At the HSE06 level, arsenic vacancy near the HfO2/GaAs(110) interface (0.9 Å into the GaAs from interface 1, the upper (110) face of GaAs against HfO2, site bonded to 3 Ga + 1 Hf) (remark: one site in one model; a metastable level; includes a wider rearrangement of the stack; not converged with the cell's size; this method missed its lab check) shows a vertical level above valence band of GaAs (charge +1 to 0) of 1.41 eV, a relaxation energy after the vertical transition (charge +1 to 0) of 0.59 eV, a vertical level above valence band of GaAs (charge 0 to +1) of 0.00 eV, a relaxation energy after the vertical transition (charge 0 to +1) of 0.83 eV and a mass-weighted displacement ΔQ between the charge states (+1/0) of 6.0 amu^½ Å.